Computed values

Crystal & Symmetry & Method & Result \\
\hline
monoclinic K$_3$Ca$_2$BiO$_6$ & C2/m & r2SCAN & number of electrons in occupied 2p states per O atom 5.2; barycentre of the filled part of the O 2p band referenced to the valence band edge E$_v$ -0.95 eV \\
trigonal KLiReF$_6$ & P$\bar{3}$1c & r2SCAN & V$_{zz}$(K) -2.10 ×10²¹ V/m²; EFG asymmetry (K) 0.00; unsigned quadrupole coupling constant (QCC) of K 3.06 MHz; maximum potassium nuclear quadrupole resonance (NQR) frequency 1.53 MHz; V$_{zz}$(Li) -0.009 ×10²¹ V/m²; EFG asymmetry (Li) 0.00 \\
hexagonal YCuSi & P6$_3$/mmc & r2SCAN & real dielectric function ε$_1$(633 nm) -7.7; imaginary relative permittivity (2nk) at 633 nm 12 \\
monoclinic Sr$_2$Pd$_2$Ga$_3$ & C2/m & r2SCAN & interband part of Im ε(ω) at a photon energy of 3 eV 8.6; interband part of Im ε(ω) at a photon energy of 5 eV 4.9 \\
monoclinic KCeP$_2$S$_6$ & P2$_1$/c & r2SCAN & mean Bader effective charge Q$_B$ of K 0.85 e; mean Bader effective charge Q$_B$ of Ce 1.95 e; mean Bader effective charge Q$_B$ of P 1.40 e; mean Bader effective charge Q$_B$ of S -0.93 e \\
monoclinic SbNS & P2$_1$/c & r2SCAN+rVV10 shifted to the HSE06 gap & theoretical optical absorption onset relative to E$_g$ 0.41 eV; optical absorption edge at 10 μm⁻¹ (direct transitions only) 2.87 eV; direct absorption coefficient at 589 nm 0.00 per μm; ideal solar cell efficiency for a 0.5 μm thick absorber with direct absorption only 11.1 % \\
tetragonal Ti$_8$PdZn$_3$ & P4/mmm & r2SCAN & real dielectric function ε$_1$(633 nm) -0.93; imaginary relative permittivity (2nk) at 633 nm 28 \\
Ni4PdPt & Pmmm & r2SCAN & density of electronic states at ε$_F$ 1.13 per eV per atom \\
monoclinic Sr$_2$PaNpS$_6$ & P2$_1$/c & r2SCAN+rVV10 & average Bader volume per Sr atom 19.4 Å³; average Bader volume per Pa atom 18.5 Å³; average Bader volume per Np atom 20.6 Å³; average Bader volume per S atom 31.2 Å³ \\
monoclinic TlAc$_2$PuO$_8$ & P2/m & r2SCAN shifted to the HSE06 gap & static index of refraction (electronic only) 2.22; clamped-ion dielectric permittivity ε(∞) 4.92; n(589 nm) 2.34; Δn (long-wavelength limit) 0.250; birefringence value (Δn) at λ = 589 nm 0.266; Abbe coefficient 12 \\
tetragonal ZrIn & P4/mmm & r2SCAN & reflection dip wavelength λ$_{dip}$ 520 nm; dip reflectivity R$_{dip}$ 43 % \\
Sc2AgAu & P4/mmm & r2SCAN & reflectance at 450 nm 34 %; reflectance at 550 nm 29 %; reflectance at 633 nm 47 %; reflectance at 650 nm 50 % \\